Compound; Case; Functional; Remark; Result
gaseous C2F3Br; name: bromotrifluoroethylene; G0W0@ωB97X-D3(BJ)//ωB97X-D3(BJ); not checked against measurements; "binding energy of occupied level 11 counted down from the HOMO, degenerate levels counted once 20.5 eV; binding energy of occupied level 12 counted down from the HOMO, degenerate levels counted once 22.0 eV; binding energy of occupied level 13 counted down from the HOMO, degenerate levels counted once 25.0 eV; binding energy of occupied level 14 counted down from the HOMO, degenerate levels counted once 27.1 eV; binding energy of occupied level 15 counted down from the HOMO, degenerate levels counted once 39.0 eV; binding energy of occupied level 16 counted down from the HOMO, degenerate levels counted once 40.6 eV"
gaseous SiCpCl; name: chloro(cyclopentadienyl)silicon; G0W0@ωB97X-D3(BJ)//ωB97X-D3(BJ); not checked against measurements; "binding energy of occupied level 11 counted down from the HOMO, degenerate levels counted once 23.0 eV; binding energy of occupied level 12 counted down from the HOMO, degenerate levels counted once 24.5 eV; binding energy of occupied level 13 counted down from the HOMO, degenerate levels counted once 27.6 eV"